We ran scalar-relativistic ωB97M-V on a single gas-phase pair of neutral Be and Ba atoms (lowest electronic state found, relative to the separate atoms) (remark: not checked against measurements) and found that its interatomic potential at 0.125 Å is 10146.9 eV, its interatomic potential at 0.15 Å is 7409.6 eV, its interatomic potential at 0.2 Å is 4335.9 eV, its interatomic potential at 0.25 Å is 2710.9 eV, its interatomic potential at 0.3 Å is 1792.6 eV and its interatomic potential at 0.35 Å is 1250.0 eV.